Computed values

V4Mo3W (Fmmm) / HSE / DOS near EF (about ±0.4 eV) 0.727 states/eV per atom / highest Γ-point phonon frequency of the simulation cell 309.4 cm-1 / ΔE_mix vs. Cmmm VMo and Cmmm VW 1.269 meV/atom
CaMg2Pt2 (I4/mmm) / r²SCAN / DOS near EF (about ±0.4 eV) 0.319 states/eV per atom
L10 IrMn (P4/mmm) / PBEsol+SOC / DOS near EF (about ±0.4 eV) 1.084 states/eV per atom / largest single-site spin moment (m_max) 2.573 μB / maximum on-site orbital magnetic moment (absolute value) 0.084 μB
BaAlGa2Si (I4mm) / r²SCAN / DOS near EF (about ±0.4 eV) 0.253 states/eV per atom / highest Γ-point phonon frequency of the simulation cell 350.6 cm-1 / ΔE_mix vs. I4mm BaGa3Si and I4mm BaAl3Si 0.315 meV/atom
Ta2NbRu6Pt3 (C2/m) / GGA-PBEsol / DOS near EF (about ±0.4 eV) 0.729 states/eV per atom
ZrTiB4 (P6/mmm), 1 + 1 superlattice / HSE / DOS near EF (about ±0.4 eV) 0.103 states/eV per atom
CaZn2Ga2 (Fmmm) / SOGGA / DOS near EF (about ±0.4 eV) 0.340 states/eV per atom
Mo3AlCN (P-3m1), at the lattice parameters of Ti3AlCN / WC / DOS near EF (about ±0.4 eV) 0.796 states/eV per atom
MoRh2Cu (I4/mmm) / r²SCAN / DOS near EF (about ±0.4 eV) 0.568 states/eV per atom / highest Γ-point phonon frequency of the simulation cell 251.0 cm-1
Hf2CrIn (Cmmm) / DFT-LDA / DOS near EF (about ±0.4 eV) 0.749 states/eV per atom
CaY2Cu2Au (I4mm) / optB86b-vdW / DOS near EF (about ±0.4 eV) 0.662 states/eV per atom
SnIn4Te7 (P-3m1) / DFT-LDA / DOS near EF (about ±0.4 eV) 0.393 states/eV per atom / GH 15.40 GPa / isotropic Young's modulus in the Voigt–Reuss–Hill (VRH) scheme 41.13 GPa / elastic constant C11 78.14 GPa / elastic constant C12 34.03 GPa / elastic constant C13 30.98 GPa
WMo2CoRu (Fmm2) / AM05 / DOS near EF (about ±0.4 eV) 1.057 states/eV per atom
Ti6HfSiC4 (P-6m2) / r²SCAN / DOS near EF (about ±0.4 eV) 0.432 states/eV per atom
ScTi2Nb3Mo3Ga3 (Cmm2) / HSE / DOS near EF (about ±0.4 eV) 0.391 states/eV per atom / highest Γ-point phonon frequency of the simulation cell 298.5 cm-1 / ΔE_mix vs. P4mm TiNbMoGa and P4mm ScNbMoGa 8.767 meV/atom
YTa3Al8 (R3m), at the lattice parameters of YZr3Al8 / HSE / DOS near EF (about ±0.4 eV) 0.421 states/eV per atom
Fe3ZnC (Pm-3m) / GGA-PBEsol / DOS near EF (about ±0.4 eV) 0.842 states/eV per atom / spin polarisation near the Fermi level -46.33 % / largest single-site spin moment (m_max) 1.359 μB
Y2HfZrSb2 (Immm) / GGA-PBEsol / DOS near EF (about ±0.4 eV) 0.903 states/eV per atom / highest Γ-point phonon frequency of the simulation cell 212.9 cm-1 / ΔE_mix vs. I4/mmm YZrSb and I4/mmm YHfSb 0.432 meV/atom
Y6Ge3Se2S (C2/m) / r²SCAN / DOS near EF (about ±0.4 eV) 0.216 states/eV per atom
TaNb7Mo4 (I4/mmm) / BEEF-vdW / DOS near EF (about ±0.4 eV) 1.002 states/eV per atom / ΔE_mix vs. P4/mmm Ta2Mo and P4/mmm Nb2Mo 4.072 meV/atom
ZrTaNb2Ge2 (P4mm) / GGA-PBEsol / DOS near EF (about ±0.4 eV) 0.438 states/eV per atom / highest Γ-point phonon frequency of the simulation cell 311.2 cm-1
Rh2PtCu3 (Pm) / optB88-vdW / DOS near EF (about ±0.4 eV) 1.105 states/eV per atom
Ag2Au2SnSb (P4mm) / DFT-LDA / DOS near EF (about ±0.4 eV) 0.329 states/eV per atom
Ta2Sn2S7Se (P3m1), +1.5% uniaxial strain along [11-20] / DFT-LDA / DOS near EF (about ±0.4 eV) 0.325 states/eV per atom